Calculated properties

[HSE06@PBE] PbSbO2Br (I4mm), (100) surface, 7.9 Å film: electron affinity (EA) = 3.35 eV
[r²SCAN+rVV10] (010)-oriented ordered InBr0.5I0.5 surface (Amm2), d_slab = 9.3 Å: electron affinity (EA) = 3.50 eV